Relaxed structures from a DFT study of these cases:
- a top Si atom (originally bonded to 4 O) carrying 1 hfac (the surface has 1 H on its O atoms) on amorphous SiO2 with 1.4 free OH per nm²
- a top Si atom (originally bonded to 4 O) carrying 2 hfac (the surface has 2 H on its O atoms) on amorphous SiO2 with 1.4 free OH per nm²
- the reaction Si(hfac)* + Hhfac(g) → Si(hfac)2* + H* (on O) at a top Si atom (originally bonded to 4 O) on amorphous SiO2 with 1.4 free OH per nm²

They can include metastable forms and reference structures, such as a clean host or a free molecule. Learned potentials proposed many of the starting structures, and made any amorphous part.

A slab (C10F12H12O62Si29), relaxed in r2SCAN+rVV10 with the first 34 atoms held:
125
Lattice="12.0481 0 0 -0.1842 12.0409 0 0 0 30" pbc="T T F"
H 6.495 8.504 6
H 1.397 2.37 6.221
H 5.891 4.253 6.189
H 11.44 11.547 6.235
O 0.269 11.591 6.618
O 0.771 2.226 6.933
O 8.161 3.645 7.092
H 10.633 4.226 7.212
Si 6.606 3.958 7.436
Si 6.571 8.685 7.449
Si 0.771 0.764 7.654
O 7.192 10.182 7.744
H 2.94 4.14 7.884
Si 9.444 3.98 8.027
O 5.941 2.668 8.148
O 7.549 7.546 8.092
O 5.076 8.57 8.086
O 2.237 0.405 8.21
O 6.488 5.182 8.481
O 9.145 0.083 8.704
O 11.695 0.874 8.784
O 9.067 5.368 8.81
O 3.884 10.753 8.875
O 9.703 2.679 8.951
Si 7.654 6.183 8.968
Si 7.948 10.878 9.001
Si 3.326 0.06 9.346
Si 10.2 1.178 9.301
Si 4.285 9.267 9.312
O 8.806 9.659 9.647
O 2.968 8.441 9.835
O 6.863 11.426 10.101
O 5.329 9.28 10.562
O 2.308 11.819 10.685
Si 3.015 4.288 9.375
O 4.474 1.136 9.647
Si 5.354 2.472 9.614
O 3.083 5.88 9.553
O 4.382 3.684 10.026
O 1.779 3.665 10.24
O 6.729 2.437 10.443
O 7.357 6.391 10.558
Si 2.89 7.047 10.624
O 10.366 1.055 10.897
O 1.468 6.908 11.344
Si 9.144 9.472 11.257
O 10.61 10.026 11.627
Si 7.648 2.479 11.737
O 9.092 3.204 11.688
O 4.143 7.099 11.664
Si 7.101 11.571 11.692
O 11.734 3.162 11.758
Si 1.296 3.348 11.769
O 8.981 7.948 11.782
Si 5.044 8.427 11.936
Si 10.418 2.266 11.973
Si 7.693 6.995 12.022
O 8.065 0.923 12.07
O 8.031 10.327 12.083
Si 2.002 0.3 12.153
O 1.99 1.941 12.233
O 0.32 11.815 12.474
O 6.444 7.911 12.554
O 5.8 11.722 12.639
O 1.587 4.665 12.723
Si 0.959 6.208 12.714
O 11.4 6.16 12.702
O 6.701 3.088 12.867
O 4.254 9.378 12.944
Si 11.251 10.73 12.956
H 10.98 5.373 13.077
O 7.891 5.886 13.208
O 2.863 11.71 13.229
O 10.379 1.687 13.481
O 0.013 9.561 13.758
O 10.036 11.353 13.833
O 1.463 7.23 13.898
Si 3.597 10.453 13.951
Si 9.257 0.637 14.292
H 10.651 3.187 14.271
Si 6.014 12.002 14.265
Si 6.921 2.707 14.427
O 10.658 4.161 14.446
O 7.616 11.754 14.546
Si 1.125 8.691 14.558
O 5.867 1.499 14.747
O 8.388 2.104 14.682
H 6.264 7.455 14.683
F 3.202 2.929 14.782
Si 7.472 5.609 14.774
O 2.475 9.597 14.753
O 4.834 11.041 14.874
O 6.781 4.163 15.128
F 3.6 5.037 15.097
O 6.512 6.778 15.321
C 3.112 3.92 15.652
O 8.839 5.594 15.69
O 0.787 3.356 15.797
Si 10.145 4.698 15.852
O 9.903 0.675 15.974
O 0.531 8.34 16.032
C 1.653 4.137 16.13
H -0.064 8.989 16.413
F 9.211 10.216 16.61
F 3.888 3.625 16.721
O 11.158 5.6 16.741
O 9.855 3.322 16.787
C 1.471 5.263 17.026
C 9.293 0.506 17.058
C 0.28 5.818 17.31
C 8.704 11.104 17.447
H 2.341 5.675 17.52
F 7.374 10.983 17.479
C 9.123 2.859 17.73
C 8.927 1.514 17.959
F 7.24 4.21 18.126
F 11.235 7.691 18.306
C 0.138 6.771 18.49
C 8.422 3.877 18.647
F 9.17 10.842 18.684
H 8.381 1.227 18.846
F 9.163 4.979 18.766
F 1.279 7.384 18.794
F 11.814 6.042 19.57
F 8.219 3.367 19.865

A slab (C10F12H12O62Si29), relaxed in r2SCAN+rVV10 with the first 34 atoms held:
125
Lattice="12.0481 0 0 -0.1842 12.0409 0 0 0 30" pbc="T T F"
H 6.495 8.504 6
H 1.397 2.37 6.221
H 5.891 4.253 6.189
H 11.44 11.547 6.235
O 0.269 11.591 6.618
O 0.771 2.226 6.933
O 8.161 3.645 7.092
H 10.633 4.226 7.212
Si 6.606 3.958 7.436
Si 6.571 8.685 7.449
Si 0.771 0.764 7.654
O 7.192 10.182 7.744
H 2.94 4.14 7.884
Si 9.444 3.98 8.027
O 5.941 2.668 8.148
O 7.549 7.546 8.092
O 5.076 8.57 8.086
O 2.237 0.405 8.21
O 6.488 5.182 8.481
O 9.145 0.083 8.704
O 11.695 0.874 8.784
O 9.067 5.368 8.81
O 3.884 10.753 8.875
O 9.703 2.679 8.951
Si 7.654 6.183 8.968
Si 7.948 10.878 9.001
Si 3.326 0.06 9.346
Si 10.2 1.178 9.301
Si 4.285 9.267 9.312
O 8.806 9.659 9.647
O 2.968 8.441 9.835
O 6.863 11.426 10.101
O 5.329 9.28 10.562
O 2.308 11.819 10.685
Si 3.014 4.29 9.374
O 3.091 5.882 9.547
O 4.475 1.135 9.646
Si 5.352 2.473 9.614
O 4.378 3.683 10.026
O 1.776 3.672 10.24
O 6.723 2.449 10.449
O 7.357 6.391 10.558
Si 2.894 7.045 10.622
O 10.367 1.052 10.897
O 1.471 6.894 11.337
Si 9.147 9.474 11.257
O 10.615 10.021 11.625
Si 7.651 2.483 11.736
O 9.097 3.205 11.683
O 4.144 7.1 11.664
Si 7.103 11.574 11.692
O 11.735 3.156 11.761
Si 1.295 3.347 11.767
O 8.983 7.949 11.781
Si 5.045 8.428 11.937
Si 10.417 2.262 11.975
Si 7.695 6.997 12.021
O 8.064 0.927 12.064
O 8.033 10.328 12.081
Si 2.002 0.3 12.153
O 1.994 1.943 12.231
O 0.32 11.817 12.476
O 6.446 7.913 12.553
O 5.8 11.726 12.637
O 1.583 4.658 12.731
Si 0.96 6.204 12.711
O 11.402 6.163 12.691
O 6.723 3.094 12.88
O 4.256 9.378 12.947
Si 11.252 10.728 12.956
H 10.973 5.387 13.079
O 7.895 5.89 13.209
O 2.864 11.71 13.227
O 10.371 1.692 13.486
O 0.016 9.563 13.763
O 10.028 11.352 13.817
O 1.466 7.231 13.888
Si 3.598 10.455 13.952
Si 9.259 0.636 14.307
H 10.66 3.204 14.267
Si 6.015 12.009 14.263
Si 6.933 2.708 14.439
O 10.652 4.178 14.444
O 7.615 11.758 14.541
Si 1.129 8.688 14.557
O 5.867 1.507 14.746
O 8.393 2.095 14.718
H 6.292 7.475 14.681
Si 7.475 5.614 14.775
O 2.475 9.6 14.755
O 4.834 11.048 14.873
F 2.843 2.235 15.145
O 6.797 4.165 15.139
F 3.552 4.284 15.196
O 6.499 6.776 15.31
O 8.842 5.611 15.693
C 2.89 3.338 15.873
Si 10.124 4.681 15.859
O 9.961 0.591 15.96
O 0.511 3.135 15.97
O 0.546 8.307 16.027
C 1.47 3.824 16.256
H 0.062 8.993 16.491
O 9.778 3.29 16.748
O 11.127 5.542 16.81
F 8.786 10.205 16.801
F 3.591 3.078 17
C 1.422 5.049 17.028
C 9.512 0.446 17.122
C 0.284 5.709 17.318
H 2.337 5.414 17.473
C 9.39 11.032 17.641
C 9.11 2.797 17.715
F 10.686 10.676 17.73
C 9.022 1.443 17.973
F 7.203 4.093 18.134
F 11.371 7.648 18.334
C 0.248 6.699 18.477
C 8.393 3.785 18.651
F 1.429 7.272 18.696
F 9.108 4.905 18.777
H 8.567 1.137 18.902
F 8.841 10.899 18.852
F -0.082 6.003 19.592
F 8.207 3.26 19.864

A slab (C10F12H12O62Si29), relaxed in r2SCAN+rVV10 with the first 34 atoms held:
125
Lattice="12.0481 0 0 -0.1842 12.0409 0 0 0 30" pbc="T T F"
H 6.495 8.504 6
H 1.397 2.37 6.221
H 5.891 4.253 6.189
H 11.44 11.547 6.235
O 0.269 11.591 6.618
O 0.771 2.226 6.933
O 8.161 3.645 7.092
H 10.633 4.226 7.212
Si 6.606 3.958 7.436
Si 6.571 8.685 7.449
Si 0.771 0.764 7.654
O 7.192 10.182 7.744
H 2.94 4.14 7.884
Si 9.444 3.98 8.027
O 5.941 2.668 8.148
O 7.549 7.546 8.092
O 5.076 8.57 8.086
O 2.237 0.405 8.21
O 6.488 5.182 8.481
O 9.145 0.083 8.704
O 11.695 0.874 8.784
O 9.067 5.368 8.81
O 3.884 10.753 8.875
O 9.703 2.679 8.951
Si 7.654 6.183 8.968
Si 7.948 10.878 9.001
Si 3.326 0.06 9.346
Si 10.2 1.178 9.301
Si 4.285 9.267 9.312
O 8.806 9.659 9.647
O 2.968 8.441 9.835
O 6.863 11.426 10.101
O 5.329 9.28 10.562
O 2.308 11.819 10.685
Si 3.019 4.29 9.374
O 3.1 5.882 9.545
O 4.475 1.134 9.647
Si 5.355 2.471 9.614
O 4.381 3.681 10.028
O 1.779 3.675 10.24
O 6.729 2.439 10.444
O 7.36 6.39 10.559
Si 2.895 7.044 10.62
O 10.366 1.053 10.896
O 1.47 6.886 11.329
Si 9.145 9.476 11.258
O 10.611 10.028 11.632
Si 7.649 2.483 11.737
O 9.095 3.205 11.685
O 4.141 7.102 11.666
Si 7.1 11.575 11.692
O 11.734 3.159 11.754
Si 1.295 3.347 11.765
O 8.983 7.951 11.781
Si 5.045 8.428 11.937
Si 10.418 2.264 11.972
Si 7.697 6.997 12.022
O 8.064 0.927 12.069
O 8.032 10.331 12.084
Si 2.003 0.3 12.153
O 1.992 1.942 12.228
O 0.322 11.815 12.479
O 6.446 7.911 12.553
O 5.798 11.729 12.638
O 1.585 4.656 12.731
Si 0.966 6.203 12.71
O 11.407 6.166 12.706
O 6.706 3.1 12.867
O 4.26 9.381 12.948
Si 11.253 10.729 12.963
H 10.979 5.384 13.083
O 7.901 5.894 13.212
O 2.865 11.711 13.227
O 10.38 1.684 13.479
O 0.017 9.558 13.764
O 10.039 11.351 13.843
O 1.484 7.234 13.877
Si 3.6 10.457 13.952
Si 9.258 0.637 14.293
H 10.65 3.201 14.267
Si 6.012 12.013 14.264
Si 6.927 2.717 14.426
O 10.625 4.176 14.431
O 7.613 11.758 14.542
Si 1.135 8.684 14.552
O 5.867 1.512 14.744
O 8.39 2.105 14.677
H 6.292 7.475 14.684
Si 7.484 5.619 14.779
O 2.478 9.6 14.755
O 4.833 11.051 14.875
F 2.882 2.291 15.078
O 6.802 4.17 15.135
F 3.595 4.337 15.184
O 6.506 6.78 15.314
O 8.848 5.619 15.7
C 2.925 3.375 15.834
O 0.544 3.179 15.898
Si 10.138 4.695 15.855
O 9.89 0.681 15.98
O 0.55 8.298 16.02
C 1.502 3.855 16.217
H -0.012 8.949 16.443
F 9.165 10.22 16.601
O 9.819 3.323 16.78
O 11.164 5.581 16.757
F 3.617 3.088 16.959
C 1.447 5.056 17.023
C 9.281 0.509 17.063
C 0.309 5.722 17.298
C 8.666 11.111 17.439
H 2.355 5.403 17.496
F 7.333 11.012 17.459
C 9.126 2.858 17.749
C 8.935 1.513 17.978
F 7.284 4.25 18.172
F 11.377 7.639 18.336
C 0.268 6.701 18.468
C 8.457 3.877 18.686
F 1.442 7.288 18.685
F 9.117 10.834 18.678
F 9.228 4.957 18.821
H 8.408 1.223 18.875
F -0.047 5.994 19.58
F 8.243 3.354 19.896

A slab (C10F12H12O62Si29), relaxed in r2SCAN+rVV10 with the first 34 atoms held:
125
Lattice="12.0481 0 0 -0.1842 12.0409 0 0 0 30" pbc="T T F"
H 6.495 8.504 6
H 1.397 2.37 6.221
H 5.891 4.253 6.189
H 11.44 11.547 6.235
O 0.269 11.591 6.618
O 0.771 2.226 6.933
O 8.161 3.645 7.092
H 10.633 4.226 7.212
Si 6.606 3.958 7.436
Si 6.571 8.685 7.449
Si 0.771 0.764 7.654
O 7.192 10.182 7.744
H 2.94 4.14 7.884
Si 9.444 3.98 8.027
O 5.941 2.668 8.148
O 7.549 7.546 8.092
O 5.076 8.57 8.086
O 2.237 0.405 8.21
O 6.488 5.182 8.481
O 9.145 0.083 8.704
O 11.695 0.874 8.784
O 9.067 5.368 8.81
O 3.884 10.753 8.875
O 9.703 2.679 8.951
Si 7.654 6.183 8.968
Si 7.948 10.878 9.001
Si 3.326 0.06 9.346
Si 10.2 1.178 9.301
Si 4.285 9.267 9.312
O 8.806 9.659 9.647
O 2.968 8.441 9.835
O 6.863 11.426 10.101
O 5.329 9.28 10.562
O 2.308 11.819 10.685
Si 3.01 4.289 9.376
O 4.473 1.137 9.645
Si 5.35 2.475 9.614
O 3.079 5.881 9.555
O 4.378 3.687 10.023
O 1.777 3.669 10.245
O 6.716 2.448 10.456
O 7.36 6.409 10.553
Si 2.901 7.048 10.629
O 10.347 1.045 10.897
Si 9.147 9.472 11.253
O 1.484 6.926 11.359
O 10.623 9.999 11.612
Si 7.64 2.472 11.746
O 11.724 3.128 11.724
O 9.082 3.196 11.694
O 4.163 7.095 11.657
Si 7.098 11.564 11.694
Si 1.272 3.348 11.767
O 9.016 7.93 11.792
Si 5.053 8.429 11.938
Si 10.405 2.258 11.979
Si 7.693 6.991 12.021
O 8.055 0.915 12.069
O 8.028 10.31 12.076
Si 2.003 0.305 12.153
O 1.985 1.948 12.239
H 10.841 6.894 12.37
O 0.323 11.807 12.469
O 11.354 6.124 12.641
O 6.463 7.926 12.551
O 5.798 11.707 12.644
O 1.516 4.675 12.72
Si 0.916 6.216 12.705
O 6.711 3.072 12.895
O 4.252 9.371 12.944
Si 11.252 10.723 12.944
O 7.89 5.868 13.18
O 2.864 11.71 13.227
O 10.379 1.67 13.483
O 0 9.542 13.744
O 10.017 11.331 13.79
O 1.395 7.213 13.919
Si 3.593 10.449 13.948
Si 9.268 0.621 14.31
Si 6.018 11.992 14.27
H 10.899 3.101 14.359
Si 6.942 2.69 14.453
O 7.618 11.74 14.541
Si 1.108 8.687 14.57
O 8.406 2.081 14.72
O 11.068 4.016 14.677
O 2.464 9.589 14.739
O 5.879 1.487 14.764
Si 7.57 5.568 14.765
H 6.432 7.473 14.788
F 3.182 2.939 14.92
O 4.83 11.032 14.875
O 6.826 4.155 15.148
F 3.496 5.064 15.214
O 6.7 6.771 15.389
O 8.995 5.473 15.559
C 3.118 3.922 15.806
O 9.98 0.53 15.945
Si 10.25 4.563 15.911
O 0.525 8.353 16.049
O 0.93 3.118 16.335
C 1.698 4.049 16.418
H 0.089 9.067 16.52
F 8.86 10.102 16.732
O 9.771 3.192 16.789
F 4.003 3.665 16.795
O 11.105 5.396 17.019
C 9.477 0.361 17.089
C 1.457 5.285 17.148
C 0.245 5.773 17.459
H 2.316 5.832 17.515
C 9.393 10.949 17.6
C 9.011 2.692 17.673
F 10.699 10.648 17.738
C 8.908 1.331 17.91
F 6.901 3.545 18.254
F 11.167 7.709 18.285
F 8.587 4.899 18.425
C 8.194 3.639 18.573
C 0.079 6.818 18.552
H 8.391 1.012 18.803
F 1.209 7.472 18.817
F 8.803 10.785 18.787
F 11.752 6.174 19.682
F 8.337 3.292 19.858

A slab (C10F12H12O62Si29), relaxed in r2SCAN+rVV10 with the first 34 atoms held:
125
Lattice="12.0481 0 0 -0.1842 12.0409 0 0 0 30" pbc="T T F"
H 6.495 8.504 6
H 1.397 2.37 6.221
H 5.891 4.253 6.189
H 11.44 11.547 6.235
O 0.269 11.591 6.618
O 0.771 2.226 6.933
O 8.161 3.645 7.092
H 10.633 4.226 7.212
Si 6.606 3.958 7.436
Si 6.571 8.685 7.449
Si 0.771 0.764 7.654
O 7.192 10.182 7.744
H 2.94 4.14 7.884
Si 9.444 3.98 8.027
O 5.941 2.668 8.148
O 7.549 7.546 8.092
O 5.076 8.57 8.086
O 2.237 0.405 8.21
O 6.488 5.182 8.481
O 9.145 0.083 8.704
O 11.695 0.874 8.784
O 9.067 5.368 8.81
O 3.884 10.753 8.875
O 9.703 2.679 8.951
Si 7.654 6.183 8.968
Si 7.948 10.878 9.001
Si 3.326 0.06 9.346
Si 10.2 1.178 9.301
Si 4.285 9.267 9.312
O 8.806 9.659 9.647
O 2.968 8.441 9.835
O 6.863 11.426 10.101
O 5.329 9.28 10.562
O 2.308 11.819 10.685
Si 3.03 4.289 9.377
O 4.469 1.139 9.636
Si 5.362 2.463 9.625
O 3.076 5.88 9.563
O 4.407 3.693 10.023
O 1.806 3.653 10.245
O 6.685 2.357 10.548
O 7.343 6.431 10.533
Si 2.883 7.05 10.634
O 10.359 1.042 10.88
Si 9.118 9.457 11.259
O 1.454 6.908 11.354
O 9.09 3.171 11.63
O 11.74 3.157 11.717
O 4.134 7.099 11.67
O 10.561 10.048 11.657
Si 7.044 11.527 11.703
Si 7.672 2.433 11.793
Si 1.294 3.346 11.766
O 9.011 7.919 11.796
Si 10.434 2.267 11.949
Si 5.043 8.425 11.944
Si 7.667 6.986 12.016
O 7.97 10.271 12.072
Si 1.986 0.298 12.152
O 8.121 0.838 12.171
O 1.983 1.94 12.247
H 10.838 6.834 12.526
O 6.453 7.93 12.53
O 0.292 11.825 12.468
O 5.732 11.789 12.604
O 1.548 4.668 12.72
O 11.367 6.049 12.726
Si 0.945 6.204 12.73
O 4.23 9.392 12.916
O 6.864 2.978 13.037
Si 11.253 10.73 12.976
O 7.862 5.812 13.091
O 2.816 11.692 13.237
O 10.326 1.574 13.371
O 0.02 9.538 13.714
O 1.402 7.227 13.911
Si 3.563 10.434 13.947
O 10.026 11.287 13.93
Si 9.122 0.541 13.972
H 10.246 5.154 13.995
Si 5.98 11.982 14.262
O 7.568 11.605 14.394
Si 7.129 2.599 14.606
Si 1.1 8.689 14.6
O 9.639 4.771 14.652
Si 8.11 5.325 14.651
O 2.463 9.572 14.762
O 5.965 1.462 14.858
O 8.524 1.823 14.873
O 4.79 11.042 14.857
H 9.951 8.926 15.06
O 7.175 4.091 15.236
F 0.192 4.003 15.388
O 10.076 8.039 15.415
H 8.501 7.253 15.597
O 7.821 6.549 15.661
O 0.506 8.482 16.066
F 0.015 0.281 16.4
O 11.52 6.28 16.506
F 10.822 2.896 16.604
C 11.658 3.933 16.582
Si 11.112 8.003 16.756
C 10.949 5.238 16.955
O 10.688 9.743 17.134
F 10.049 0.198 17.202
F 0.574 3.706 17.497
C 11.147 12.013 17.485
C 9.842 5.212 17.785
O 9.68 7.573 17.821
C 11.393 10.541 17.819
H 9.398 4.276 18.08
C 9.253 6.418 18.126
O -0.022 7.871 18.374
F 11.7 0.78 18.483
F 7.179 7.422 18.655
C 0.303 10.184 18.754
F 7.335 5.278 18.927
C 7.996 6.436 18.998
C 0.512 8.832 18.997
H 0.83 10.935 19.317
F 2.496 7.727 19.586
C 1.457 8.379 20.113
F 8.367 6.623 20.281
F 1.924 9.415 20.82
F 0.82 7.554 20.949
